Calculated properties

With AM05, we obtain for a Hf atom occupying a Zr lattice site in Zr₂CSe in R3̄m, no. 166 (1 of 14 replaced) (remark: doubtful) an average DOS within approximately ±0.4 eV of the Fermi level of 0.309 states/eV per atom.